Calculated properties

* pair of neutral Tc and Cs atoms in vacuum, lowest-lying state found, measured from the free-atom dissociation limit: scalar-relativistic LDA (remark: not checked against measurements) interaction energy (1.4 Å apart) 48.05 eV, interaction energy (1.5 Å apart) 30.91 eV, interaction energy (1.6 Å apart) 19.36 eV, interaction energy (1.8 Å apart) 6.449 eV, interaction energy (2 Å apart) 1.129 eV, interaction energy (2.2 Å apart) -0.705 eV
* pair of neutral Al and Cr atoms in vacuum, lowest-lying state found, measured from the free-atom dissociation limit: scalar-relativistic ωB97M-V (remark: not checked against measurements) interaction energy (0.45 Å apart) 893.4 eV, interaction energy (0.5 Å apart) 659.3 eV, interaction energy (0.6 Å apart) 388.3 eV, interaction energy (0.7 Å apart) 247.6 eV, interaction energy (0.8 Å apart) 162.0 eV, interaction energy (0.9 Å apart) 103.8 eV